DFT results

Q: What does DFT (r2SCAN) give for B bound to the P vacancy in MoP (P6̄m2) (B with 6 Mo neighbors, incl. vacancy formation, μ_B from α-B, μ_P from elemental P) (remark: not checked against measurements)?
A: The energy of solution ΔE_sol (ZPE not included) is 1.25 eV.

Q: What does RPBE on r2SCAN geometries give for Sn on Rh's site in RhAl (Pm-3m) (rich limits set by the pure elements or spontaneous vacancies, ignoring other compounds) (remark: not checked against measurements; may not be converged with the cell's size)?
A: The defect formation energy of dissolved Sn, Rh-rich chemical potentials, bulk Sn reference is 4.47 eV and the defect formation energy of dissolved Sn, Al-rich chemical potentials, bulk Sn reference is 2.89 eV.

Q: What does DFT (r2SCAN) give for interstitial In in NiSi2 (Fm-3m) (remark: not checked against measurements; it pushes an atom of Si off its site)?
A: The E_sol(In) vs. bulk In is 5.32 eV.

Task: estimate the r2SCAN+rVV10 on rescaled r2SCAN geometries result for S trapped at a vacancy of Ir in IrSi (Pnma) (S next to 4 Si and 1 Ir, including the vacancy's formation, S taken from H2S with release of H2, removed Ir referred to the pure element) (remark: not checked against measurements).
Answer: energy of solution ΔE_sol (ZPE not included) 2.53 eV and energy of solution corrected for zero-point vibrations using r2SCAN frequencies 2.45 eV

Task: estimate the RPBE on r2SCAN geometries result for Hf on Ti's site in TiB2 (P6/mmm) (rich limits set by the pure elements or spontaneous vacancies, ignoring other compounds) (remark: not checked against measurements; may not be converged with the cell's size).
Answer: defect formation energy of dissolved Hf, Ti-rich chemical potentials, bulk Hf reference 0.50 eV and defect formation energy of dissolved Hf, B-rich chemical potentials, bulk Hf reference -2.61 eV

Q: What does DFT (r2SCAN) give for Ge on W's site in WSi2 (I4/mmm) (rich limits set by the pure elements or spontaneous vacancies, ignoring other compounds) (remark: not checked against measurements; may not be converged with the cell's size)?
A: The defect formation energy of dissolved Ge, W-rich chemical potentials, bulk Ge reference is 6.03 eV and the defect formation energy of dissolved Ge, Si-rich chemical potentials, bulk Ge reference is 5.10 eV.

Task: estimate the DFT (r2SCAN) result for nitrogen-site silver in divanadium nitride (P-31m) (the lowest of the inequivalent sites, rich limits set by the pure elements or spontaneous vacancies, ignoring other compounds) (remark: not checked against measurements).
Answer: defect formation energy of dissolved Ag, V-rich chemical potentials, bulk Ag reference 5.68 eV and defect formation energy of dissolved Ag, N-rich chemical potentials, bulk Ag reference 8.97 eV

Q: What does RPBE on r2SCAN geometries give for Au_Ru in Ru₂Al₃ (I4/mmm) (element-rich limits at μi = μi(pure element) or where a vacancy formation energy reaches zero, other compounds neglected) (remark: not checked against measurements)?
A: The defect formation energy of dissolved Au, Ru-rich chemical potentials, bulk Au reference is 0.69 eV and the defect formation energy of dissolved Au, Al-rich chemical potentials, bulk Au reference is -0.99 eV.

Q: What does r2SCAN+rVV10 on r2SCAN geometries give for a-SiOₓ with x = 1.5 and one extra Ir atom (defect charge -1, EF at mid-gap, mean over cells (lowest-energy site in each)) (remark: not checked against measurements; the glass is a bond-switching model)?
A: The E_sol vs. bulk Ir is 1.23 eV and the solution energy (atomic Ir reference) is -6.35 eV.

Task: estimate the RPBE on r2SCAN geometries result for Li_Ti in TiSi (Pnma) (remark: not checked against measurements).
Answer: defect formation energy of dissolved Li, chemical potentials fixed by bulk Li and bulk Ti 1.92 eV

Q: What does PBEsol on r2SCAN geometries give for Ir_W in W (Pm3̄n) (lowest-energy inequivalent site) (remark: not checked against measurements)?
A: The E_sol(Ir) vs. bulk Ir is -0.54 eV.

Q: What does optB86b-vdW on r2SCAN geometries give for Ir on Al's site in Ti2AlN (P63/mmc) (remark: not checked against measurements)?
A: The defect formation energy of dissolved Ir, chemical potentials fixed by bulk Ir and bulk Al is -0.21 eV.

Q: What does PBEsol on r2SCAN geometries give for Os_Al in Ni₂Al₃ (P3̄m1) (lowest-energy inequivalent site) (remark: not checked against measurements)?
A: The defect formation energy of dissolved Os, chemical potentials fixed by bulk Os and bulk Al is 2.42 eV.

Task: estimate the PBEsol on rescaled RPBE geometries result for Br bound to a monovacancy in Co (Fm3̄m) (ferromagnetic state, 12-fold Co-coordinated Br, including the cost of creating the vacancy, HBr as Br source and H₂ as by-product) (remark: not checked against measurements).
Answer: energy of solution ΔE_sol (ZPE not included) 2.91 eV and dissolution energy with RPBE zero-point correction 2.90 eV